First-principles data

Hf(CpH)CpCl adsorbed on Hf/N-terminated HfN(100) by r2SCAN+rVV10//rev-vdW-DF2 (remark: the same calculation in rev-vdW-DF2 missed its lab check) → formation energy (reference phases: Hf(s), CH$_{4}$(g), HCl(g), H$_{2}$(g)) 7.24 eV
hexagonal La2O3 (space group P-3m1), Cr on La's site, charge 0, spin 3/2, about Cs symmetry, nucleus: La with 7 O at 2.37 to 2.78 Å, 3.9 Å from the atom with the most spin, mean of 2 alike by PBEsol on HSE06 geometries → N↑ − N↓ in the atom's Voronoi cell 0.004 electrons
rupture of the Ta–O bond of TaO(OH)$_{2}$-OTaO(OH)$_{2}$ (a molecular model of Ta$_{2}$O$_{5}$) on attack by acetic acid in water, 3 further explicit waters, etchant at 1 mol/L, a path on which the metal first binds the new group by LC-ωPBE-D3(BJ)/SMD//B3LYP-D4 (remark: this method missed its lab check; the change with temperature is unreliable; the metal has fewer neighbors than in many solids, so may react far more easily than its film; the metal may hold too few waters; ωB97M-V's barriers on metals are below measured ones; forms with a further bridge, which can be much lower, were left out) → common logarithm of the transition-state theory (TST) rate per bond per second in 1 molar etchant at 80 °C 4.7
the reactant complex of the gas-phase silylation Cu(acac)2 + SiH2Cl2 → Cu(SiHCl2)(acac) + Hacac, doublet; Hacac: acetylacetone (enol), acac: acetylacetonate by ωB97X-D3(BJ) → H–O distance (bond formed in the reaction) 2.69 Å, hydrogen-oxygen bond order from Mayer analysis for the bond that the reaction forms 0.00
C-type Sc$_{2}$O$_{3}$, migration of the zirconium interstitial, path: the lowest for long-range travel, charge +4 by PBEsol (remark: not checked against measurements) → lowest principal value of the elastic dipole difference, saddle point minus orientation-averaged ground state (positive = expansive) 4.1 eV, middle eigenvalue of ΔP = P$_{saddle}$ − ⟨P$_{ground}$ state⟩, with ⟨ ⟩ the average over orientations (positive for lattice expansion) 10.3 eV, largest eigenvalue of ΔP$_{ij}$ = P$_{ij}$(saddle) − ⟨P$_{ij}$(ground state)⟩ averaged over orientations (positive for lattice expansion) 12.7 eV
gas-phase protolysis Cu(hfac)(cod) + HI → Cu(cod)I + Hhfac, Hhfac: hexafluoroacetylacetone (enol), cod: 1,5-cyclooctadiene, hfac: hexafluoroacetylacetonate by transition-state theory with Eckart tunneling on ωB97M-V//ωB97X-D3(BJ) (remark: this method missed its lab check on rates) → log10 of the reaction efficiency k/k$_{coll}$ at 100 °C in the high-pressure limit -5.7, log10 of the reaction efficiency k/k$_{coll}$ at 200 °C in the high-pressure limit -5.4, log10 of the reaction efficiency k/k$_{coll}$ at 300 °C in the high-pressure limit -5.2, log10 of the reaction efficiency k/k$_{coll}$ at 400 °C in the high-pressure limit -5.1
beta-Ga$_{2}$O$_{3}$, gallium–calcium complex (Ga$_{\mathrm{i}}$–Ca$_{\mathrm{Ga}}$), in its lowest form at each charge by DD-r2SCAN (remark: not checked against measurements) → lowest principal value of the force dipole tensor at defect charge q = +2, Fermi level at the top of the valence band (positive when it dilates the crystal) 14.7 eV, median eigenvalue of P$_{ij}$ for q = +2 and E$_{F}$ = E$_{v}$ (positive = lattice expansion) 19.0 eV, highest elastic dipole principal value for the defect with charge +2, Fermi level at the top of the valence band (expansion positive) 35.1 eV
germanium dangling bond with two Ge neighbors and one O neighbor, near the interface between Ge(001) and HfO$_{2}$, 0.4 Å into the Ge from interface 2, the lower (001) face of Ge against HfO2, total charge 0, reaction: Ge• + H2O → Ge-OH + H by RPBE (remark: one path at one site in one model; the released atom ends up bonded, not free; may include a change elsewhere in the stack; the climb out of an intermediate well exceeds this barrier; more than one step, with one saddle converged; not checked against measurements) → reverse barrier 0.21 eV
rhombohedral LaAlO3 (space group R-3c), Mo on Al's site, with the pure elements as reservoirs by HSE06 (remark: a hybrid suits this metal reservoir poorly; not checked against measurements) → formation energy ΔE$_{f}$ with the Fermi level at the center of the bandgap 4.12 eV, stable charge state q at midgap E$_{F}$ 1 e, formation energy E$_{f}$ of the defect with charge +3 for a Fermi level at the top of the valence band -3.32 eV, formation energy E$_{f}$ of the defect with charge +2 for a Fermi level at the top of the valence band -1.30 eV, formation energy E$_{f}$ of the defect with charge +1 for a Fermi level at the top of the valence band 1.38 eV, formation energy E$_{f}$ of the defect with charge 0 for a Fermi level at the top of the valence band 4.69 eV
a single Mn adatom at a B step (with a triangular microfacet) of Mg(0001) by transition-state theory on PBEsol with r2SCAN+rVV10's prefactor (remark: the same calculation in r2SCAN+rVV10 missed its lab check on barriers) → Γ$_{hop}$ per path for step descent at 25 °C 8.5e+06 s⁻¹, Γ$_{hop}$ per path for step descent at 100 °C 8.6e+07 s⁻¹, Γ$_{hop}$ per path for step descent at 250 °C 1.2e+09 s⁻¹, Γ$_{hop}$ per path for step descent at 400 °C 5.3e+09 s⁻¹
gaseous Nb(tBu)F4, name: (tert-butyl)tetrafluoroniobium by G0W0@ωB97X-D3(BJ)//ωB97X-D3(BJ) (remark: not checked against measurements) → binding energy of occupied level 7, counted from the highest, with levels of like energy grouped 14.7 eV, binding energy of occupied level 8, counted from the highest, with levels of like energy grouped 14.9 eV, binding energy of occupied level 9, counted from the highest, with levels of like energy grouped 15.3 eV, binding energy of occupied level 10, counted from the highest, with levels of like energy grouped 15.6 eV, binding energy of occupied level 11, counted from the highest, with levels of like energy grouped 15.6 eV, binding energy of occupied level 12, counted from the highest, with levels of like energy grouped 16.3 eV
Au (space group Fm-3m, #225), suspended (111)-oriented film, 0.71 nm in thickness,, 3 atomic layers, with 6.8 Cl atoms/nm² adsorbed in an ordered layer on the top face, 300 K, current along [1-21] by RPBE on rescaled r2SCAN geometries (remark: not checked against measurements; the adsorbed atoms are so close that they probably repel and overlap) → width-normalized ballistic conductance at ΔE$_{F}$ = -0.2 eV 6.98 G₀/nm, width-normalized ballistic conductance at ΔE$_{F}$ = -0.1 eV 7.29 G₀/nm, width-normalized ballistic conductance at ΔE$_{F}$ = +0.1 eV 6.61 G₀/nm, width-normalized ballistic conductance at ΔE$_{F}$ = +0.2 eV 6.63 G₀/nm